Relaxed structures from a DFT study of IrO2 (P42/mnm); rutile-type structure, in shear on (110) along [001]

They can include metastable forms, forms that only their symmetry keeps from distorting, and reference structures, such as a clean host or a free molecule. Many lattices were held, and may come from another functional.

The crystal (IrO2), relaxed in r2SCAN with its shear strain held at 1.4% and its other strains free:
{"group": "C2/m", "cell": {"a": 6.348, "b": 6.347, "c": 3.161, "beta": 90.8}, "sites": [["Ir", "2a", 0, 0, 0], ["Ir", "2d", 0, 0.5, 0.5], ["O", "4h", 0, 0.1915, 0.5], ["O", "4i", 0.1914, 0.5, 0.0035]]}

The crystal (IrO2), relaxed in r2SCAN with its shear strain held at 3.5% and its other strains free:
{"group": "C2/m", "cell": {"a": 6.352, "b": 6.347, "c": 3.16, "beta": 92.0}, "sites": [["Ir", "2a", 0, 0, 0], ["Ir", "2d", 0, 0.5, 0.5], ["O", "4h", 0, 0.1916, 0.5], ["O", "4i", 0.1915, 0.5, 0.0087]]}

The crystal (IrO2), relaxed in r2SCAN with its shear strain held at 7% and its other strains free:
{"group": "C2/m", "cell": {"a": 6.367, "b": 6.348, "c": 3.157, "beta": 94.0}, "sites": [["Ir", "2a", 0, 0, 0], ["Ir", "2d", 0, 0.5, 0.5], ["O", "4h", 0, 0.192, 0.5], ["O", "4i", 0.1918, 0.5, 0.0174]]}

The crystal (IrO2), relaxed in r2SCAN with its shear strain held at 10.5% and its other strains free:
{"group": "C2/m", "cell": {"a": 6.392, "b": 6.349, "c": 3.152, "beta": 95.98}, "sites": [["Ir", "2a", 0, 0, 0], ["Ir", "2d", 0, 0.5, 0.5], ["O", "4h", 0, 0.1927, 0.5], ["O", "4i", 0.1922, 0.5, 0.0261]]}

The crystal (IrO2), relaxed in r2SCAN with its shear strain held at 14% and its other strains free:
{"group": "C2/m", "cell": {"a": 6.43, "b": 6.353, "c": 3.145, "beta": 97.94}, "sites": [["Ir", "2a", 0, 0, 0], ["Ir", "2d", 0, 0.5, 0.5], ["O", "4h", 0, 0.1937, 0.5], ["O", "4i", 0.1929, 0.5, 0.0347]]}

The crystal (IrO2), relaxed in r2SCAN with its shear strain held at 17.5% and its other strains free:
{"group": "C2/m", "cell": {"a": 6.479, "b": 6.357, "c": 3.136, "beta": 99.87}, "sites": [["Ir", "2a", 0, 0, 0], ["Ir", "2d", 0, 0.5, 0.5], ["O", "4h", 0, 0.1949, 0.5], ["O", "4i", 0.1937, 0.5, 0.0432]]}

The crystal (IrO2), relaxed in r2SCAN with its shear strain held at 21% and its other strains free:
{"group": "C2/m", "cell": {"a": 6.542, "b": 6.366, "c": 3.123, "beta": 101.76}, "sites": [["Ir", "2a", 0, 0, 0], ["Ir", "2d", 0, 0.5, 0.5], ["O", "4h", 0, 0.1963, 0.5], ["O", "4i", 0.1947, 0.5, 0.0516]]}

The crystal (IrO2), relaxed in r2SCAN with its shear strain held at 24.5% and its other strains free:
{"group": "C2/m", "cell": {"a": 6.62, "b": 6.38, "c": 3.109, "beta": 103.59}, "sites": [["Ir", "2a", 0, 0, 0], ["Ir", "2d", 0, 0.5, 0.5], ["O", "4h", 0, 0.1978, 0.5], ["O", "4i", 0.1961, 0.5, 0.0603]]}

The crystal (IrO2), relaxed in r2SCAN with its shear strain held at 28% and its other strains free:
{"group": "C2/m", "cell": {"a": 6.72, "b": 6.397, "c": 3.09, "beta": 105.33}, "sites": [["Ir", "2a", 0, 0, 0], ["Ir", "2d", 0, 0.5, 0.5], ["O", "4h", 0, 0.1993, 0.5], ["O", "4i", 0.1975, 0.5, 0.0695]]}

The crystal (IrO2), relaxed in r2SCAN with its shear strain held at 31.5% and its other strains free:
{"group": "C2/m", "cell": {"a": 6.843, "b": 6.416, "c": 3.067, "beta": 106.99}, "sites": [["Ir", "2a", 0, 0, 0], ["Ir", "2d", 0, 0.5, 0.5], ["O", "4h", 0, 0.2009, 0.5], ["O", "4i", 0.1989, 0.5, 0.079]]}

The crystal (IrO2), relaxed in r2SCAN with its shear strain held at 35% and its other strains free:
{"group": "C2/m", "cell": {"a": 7.006, "b": 6.432, "c": 3.042, "beta": 108.49}, "sites": [["Ir", "2a", 0, 0, 0], ["Ir", "2d", 0, 0.5, 0.5], ["O", "4h", 0, 0.2019, 0.5], ["O", "4i", 0.1987, 0.5, 0.0903]]}

The crystal (IrO2), relaxed in r2SCAN with its shear strain held at 38.5% and its other strains free:
{"group": "C2/m", "cell": {"a": 8.51, "b": 6.312, "c": 3.059, "beta": 106.69}, "sites": [["Ir", "2a", 0, 0, 0], ["Ir", "2d", 0, 0.5, 0.5], ["O", "4h", 0, 0.1884, 0.5], ["O", "4i", 0.1468, 0.5, 0.1154]]}

The crystal (IrO2), relaxed in r2SCAN with its shear strain held at 36.75% and its other strains free:
{"group": "C2/m", "cell": {"a": 7.108, "b": 6.435, "c": 3.03, "beta": 109.16}, "sites": [["Ir", "2a", 0, 0, 0], ["Ir", "2d", 0, 0.5, 0.5], ["O", "4h", 0, 0.202, 0.5], ["O", "4i", 0.1973, 0.5, 0.097]]}

The crystal (IrO2), relaxed in r2SCAN with its shear strain held at 33.86% and its other strains free:
{"group": "C2/m", "cell": {"a": 6.948, "b": 6.427, "c": 3.051, "beta": 108.02}, "sites": [["Ir", "2a", 0, 0, 0], ["Ir", "2d", 0, 0.5, 0.5], ["O", "4h", 0, 0.2016, 0.5], ["O", "4i", 0.1989, 0.5, 0.0863]]}

The crystal (IrO2), relaxed in PBEsol with its shear strain held at 1.4% and its other strains free:
{"group": "C2/m", "cell": {"a": 6.326, "b": 6.326, "c": 3.154, "beta": 90.8}, "sites": [["Ir", "2a", 0, 0, 0], ["Ir", "2d", 0, 0.5, 0.5], ["O", "4h", 0, 0.1912, 0.5], ["O", "4i", 0.1912, 0.5, 0.0036]]}

The crystal (IrO2), relaxed in PBEsol with its shear strain held at 3.5% and its other strains free:
{"group": "C2/m", "cell": {"a": 6.33, "b": 6.326, "c": 3.153, "beta": 92.0}, "sites": [["Ir", "2a", 0, 0, 0], ["Ir", "2d", 0, 0.5, 0.5], ["O", "4h", 0, 0.1913, 0.5], ["O", "4i", 0.1913, 0.5, 0.009]]}

The crystal (IrO2), relaxed in PBEsol with its shear strain held at 7% and its other strains free:
{"group": "C2/m", "cell": {"a": 6.343, "b": 6.327, "c": 3.15, "beta": 94.0}, "sites": [["Ir", "2a", 0, 0, 0], ["Ir", "2d", 0, 0.5, 0.5], ["O", "4h", 0, 0.1917, 0.5], ["O", "4i", 0.1916, 0.5, 0.018]]}

The crystal (IrO2), relaxed in PBEsol with its shear strain held at 10.5% and its other strains free:
{"group": "C2/m", "cell": {"a": 6.366, "b": 6.329, "c": 3.145, "beta": 95.99}, "sites": [["Ir", "2a", 0, 0, 0], ["Ir", "2d", 0, 0.5, 0.5], ["O", "4h", 0, 0.1924, 0.5], ["O", "4i", 0.1921, 0.5, 0.027]]}

The crystal (IrO2), relaxed in PBEsol with its shear strain held at 14% and its other strains free:
{"group": "C2/m", "cell": {"a": 6.399, "b": 6.333, "c": 3.138, "beta": 97.95}, "sites": [["Ir", "2a", 0, 0, 0], ["Ir", "2d", 0, 0.5, 0.5], ["O", "4h", 0, 0.1933, 0.5], ["O", "4i", 0.1928, 0.5, 0.0358]]}

The crystal (IrO2), relaxed in PBEsol with its shear strain held at 17.5% and its other strains free:
{"group": "C2/m", "cell": {"a": 6.444, "b": 6.338, "c": 3.129, "beta": 99.89}, "sites": [["Ir", "2a", 0, 0, 0], ["Ir", "2d", 0, 0.5, 0.5], ["O", "4h", 0, 0.1944, 0.5], ["O", "4i", 0.1936, 0.5, 0.0446]]}

The crystal (IrO2), relaxed in PBEsol with its shear strain held at 21% and its other strains free:
{"group": "C2/m", "cell": {"a": 6.502, "b": 6.348, "c": 3.118, "beta": 101.79}, "sites": [["Ir", "2a", 0, 0, 0], ["Ir", "2d", 0, 0.5, 0.5], ["O", "4h", 0, 0.1957, 0.5], ["O", "4i", 0.1947, 0.5, 0.0533]]}

The crystal (IrO2), relaxed in PBEsol with its shear strain held at 24.5% and its other strains free:
{"group": "C2/m", "cell": {"a": 6.58, "b": 6.362, "c": 3.103, "beta": 103.62}, "sites": [["Ir", "2a", 0, 0, 0], ["Ir", "2d", 0, 0.5, 0.5], ["O", "4h", 0, 0.197, 0.5], ["O", "4i", 0.1961, 0.5, 0.0622]]}

The crystal (IrO2), relaxed in PBEsol with its shear strain held at 28% and its other strains free:
{"group": "C2/m", "cell": {"a": 6.679, "b": 6.379, "c": 3.084, "beta": 105.38}, "sites": [["Ir", "2a", 0, 0, 0], ["Ir", "2d", 0, 0.5, 0.5], ["O", "4h", 0, 0.1985, 0.5], ["O", "4i", 0.1976, 0.5, 0.0712]]}

The crystal (IrO2), relaxed in PBEsol with its shear strain held at 35% and its other strains free:
{"group": "C2/m", "cell": {"a": 7.007, "b": 6.4, "c": 3.038, "beta": 108.42}, "sites": [["Ir", "2a", 0, 0, 0], ["Ir", "2d", 0, 0.5, 0.5], ["O", "4h", 0, 0.2002, 0.5], ["O", "4i", 0.1972, 0.5, 0.0924]]}

The crystal (IrO2), relaxed in PBEsol with its shear strain held at 33.25% and its other strains free:
{"group": "C2/m", "cell": {"a": 6.897, "b": 6.401, "c": 3.049, "beta": 107.75}, "sites": [["Ir", "2a", 0, 0, 0], ["Ir", "2d", 0, 0.5, 0.5], ["O", "4h", 0, 0.2003, 0.5], ["O", "4i", 0.1986, 0.5, 0.0861]]}

The crystal (IrO2), relaxed in PBEsol with its shear strain held at 31.5% and its other strains free:
{"group": "C2/m", "cell": {"a": 6.812, "b": 6.394, "c": 3.062, "beta": 107.01}, "sites": [["Ir", "2a", 0, 0, 0], ["Ir", "2d", 0, 0.5, 0.5], ["O", "4h", 0, 0.1998, 0.5], ["O", "4i", 0.1986, 0.5, 0.0807]]}

The crystal (IrO2), relaxed in RPBE with its shear strain held at 1.4% and its other strains free:
{"group": "C2/m", "cell": {"a": 6.46, "b": 6.459, "c": 3.192, "beta": 90.8}, "sites": [["Ir", "2a", 0, 0, 0], ["Ir", "2d", 0, 0.5, 0.5], ["O", "4h", 0, 0.1919, 0.5], ["O", "4i", 0.1919, 0.5, 0.0032]]}

The crystal (IrO2), relaxed in RPBE with its shear strain held at 3.5% and its other strains free:
{"group": "C2/m", "cell": {"a": 6.464, "b": 6.459, "c": 3.191, "beta": 92.0}, "sites": [["Ir", "2a", 0, 0, 0], ["Ir", "2d", 0, 0.5, 0.5], ["O", "4h", 0, 0.192, 0.5], ["O", "4i", 0.1919, 0.5, 0.008]]}

The crystal (IrO2), relaxed in RPBE with its shear strain held at 7% and its other strains free:
{"group": "C2/m", "cell": {"a": 6.48, "b": 6.46, "c": 3.188, "beta": 94.0}, "sites": [["Ir", "2a", 0, 0, 0], ["Ir", "2d", 0, 0.5, 0.5], ["O", "4h", 0, 0.1924, 0.5], ["O", "4i", 0.1922, 0.5, 0.016]]}

The crystal (IrO2), relaxed in RPBE with its shear strain held at 10.5% and its other strains free:
{"group": "C2/m", "cell": {"a": 6.508, "b": 6.462, "c": 3.183, "beta": 95.98}, "sites": [["Ir", "2a", 0, 0, 0], ["Ir", "2d", 0, 0.5, 0.5], ["O", "4h", 0, 0.1931, 0.5], ["O", "4i", 0.1927, 0.5, 0.0239]]}

The crystal (IrO2), relaxed in RPBE with its shear strain held at 14% and its other strains free:
{"group": "C2/m", "cell": {"a": 6.551, "b": 6.465, "c": 3.176, "beta": 97.93}, "sites": [["Ir", "2a", 0, 0, 0], ["Ir", "2d", 0, 0.5, 0.5], ["O", "4h", 0, 0.194, 0.5], ["O", "4i", 0.1933, 0.5, 0.0317]]}

The crystal (IrO2), relaxed in RPBE with its shear strain held at 17.5% and its other strains free:
{"group": "C2/m", "cell": {"a": 6.606, "b": 6.47, "c": 3.168, "beta": 99.85}, "sites": [["Ir", "2a", 0, 0, 0], ["Ir", "2d", 0, 0.5, 0.5], ["O", "4h", 0, 0.1951, 0.5], ["O", "4i", 0.1941, 0.5, 0.0395]]}

The crystal (IrO2), relaxed in RPBE with its shear strain held at 21% and its other strains free:
{"group": "C2/m", "cell": {"a": 6.676, "b": 6.477, "c": 3.157, "beta": 101.72}, "sites": [["Ir", "2a", 0, 0, 0], ["Ir", "2d", 0, 0.5, 0.5], ["O", "4h", 0, 0.1964, 0.5], ["O", "4i", 0.1951, 0.5, 0.0473]]}

The crystal (IrO2), relaxed in RPBE with its shear strain held at 24.5% and its other strains free:
{"group": "C2/m", "cell": {"a": 6.768, "b": 6.489, "c": 3.142, "beta": 103.52}, "sites": [["Ir", "2a", 0, 0, 0], ["Ir", "2d", 0, 0.5, 0.5], ["O", "4h", 0, 0.1976, 0.5], ["O", "4i", 0.1962, 0.5, 0.0553]]}

The crystal (IrO2), relaxed in RPBE with its shear strain held at 28% and its other strains free:
{"group": "C2/m", "cell": {"a": 6.885, "b": 6.501, "c": 3.124, "beta": 105.23}, "sites": [["Ir", "2a", 0, 0, 0], ["Ir", "2d", 0, 0.5, 0.5], ["O", "4h", 0, 0.1988, 0.5], ["O", "4i", 0.1972, 0.5, 0.0638]]}

The crystal (IrO2), relaxed in RPBE with its shear strain held at 31.5% and its other strains free:
{"group": "C2/m", "cell": {"a": 7.05, "b": 6.509, "c": 3.104, "beta": 106.77}, "sites": [["Ir", "2a", 0, 0, 0], ["Ir", "2d", 0, 0.5, 0.5], ["O", "4h", 0, 0.1996, 0.5], ["O", "4i", 0.1966, 0.5, 0.0734]]}

The crystal (IrO2), relaxed in RPBE with its shear strain held at 33.25% and its other strains free:
{"group": "C2/m", "cell": {"a": 7.174, "b": 6.504, "c": 3.095, "beta": 107.42}, "sites": [["Ir", "2a", 0, 0, 0], ["Ir", "2d", 0, 0.5, 0.5], ["O", "4h", 0, 0.1993, 0.5], ["O", "4i", 0.1939, 0.5, 0.0801]]}

The crystal (IrO2), relaxed in RPBE with its shear strain held at 32.37% and its other strains free:
{"group": "C2/m", "cell": {"a": 7.098, "b": 6.51, "c": 3.099, "beta": 107.13}, "sites": [["Ir", "2a", 0, 0, 0], ["Ir", "2d", 0, 0.5, 0.5], ["O", "4h", 0, 0.1997, 0.5], ["O", "4i", 0.1962, 0.5, 0.076]]}

The crystal (IrO2), relaxed in RPBE with its shear strain held at 30.27% and its other strains free:
{"group": "C2/m", "cell": {"a": 6.985, "b": 6.506, "c": 3.112, "beta": 106.25}, "sites": [["Ir", "2a", 0, 0, 0], ["Ir", "2d", 0, 0.5, 0.5], ["O", "4h", 0, 0.1994, 0.5], ["O", "4i", 0.197, 0.5, 0.0697]]}
